DFT results

The initial uptake of tetrakis(dimethylamido)molybdenum after the inhibitor acetic acid (100 Pa; a full layer wherever it stays) on Mo(110) (bare) against a-Si₃N₄ terminated by NH₂ at 4.3 per nm² and NH at 4.3 per nm² (precursor partial pressure 10 Pa) was studied in transition-state theory on rev-vdW-DF2//r2SCAN+rVV10 (no better than guessing on published processes) (remark: this method missed its lab check on sticking probabilities; first steps on ideal surfaces, not a film's selectivity; one patch of a glass that a learned potential made; the reference surface relaxed to a lower form; the slab has a lower form; this approach missed its lab check on selectivity; uptake on Si3N4 may be too low), where its log10 of the relative uptake rate on Mo(110) versus Si₃N₄ at 150 °C equals 12.5.